First-principles data

Formula & Symmetry & Case & Method & Remark & Substitution energy [eV] \\
\hline
monoclinic As2Se3 & P21/c & Pb substituting for As (site 2 of 2), 1 in 16 & HSE06+D3(BJ) & doubtful: it includes the strain energy of another functional's geometry & 0.39 \\